Mn3NP (space group Cmcm) by r²SCAN (remark: doubtful; without LO-TO splitting) => highest Γ-point phonon frequency 662 cm^-1
Mg4ScAg5 (space group P4/mmm) by PET-OMat-S (machine-learned potential) (remark: without LO-TO splitting) => highest Γ-point phonon frequency 230 cm^-1
TaMoCo3Al3 (space group Pmm2, #25) by SevenNet-0 (machine-learned potential) (remark: without LO-TO splitting) => highest Γ-point phonon frequency 368 cm^-1
Zn7HgSe7Te (space group P3m1, #156) by Stillinger-Weber (force field) (remark: without LO-TO splitting) => highest Γ-point phonon frequency 329 cm^-1
Sn3Ge3Se5Te (space group P4mm, #99) by PET-OMat-S (machine-learned potential) (remark: without LO-TO splitting) => highest Γ-point phonon frequency 195 cm^-1
V6WSi (space group Pm-3) by HSE (remark: without LO-TO splitting) => highest Γ-point phonon frequency 318 cm^-1
Zn3Hg3Se5Te (space group P3m1) by MACE-MPA-0 (machine-learned potential) (remark: without LO-TO splitting) => highest Γ-point phonon frequency 204 cm^-1
CoAgAl6 (space group R-3, #148) by r²SCAN (remark: without LO-TO splitting) => highest Γ-point phonon frequency 395 cm^-1
C6H8Cl2N2Ni (space group P2/c, #13), at 1.5 GPa by rVV10 (remark: without LO-TO splitting) => highest Γ-point phonon frequency 3219 cm^-1
Sc5Sb4S (space group I4/m, #87) by PET-OMat-S (machine-learned potential) (remark: without LO-TO splitting) => highest Γ-point phonon frequency 237 cm^-1
InGa3Al2N6 (space group C222, #21) by r²SCAN (remark: without LO-TO splitting) => highest Γ-point phonon frequency 728 cm^-1
TiNiCuAl (space group P-3m1, #164) by SevenNet-0 (machine-learned potential) (remark: without LO-TO splitting) => highest Γ-point phonon frequency 334 cm^-1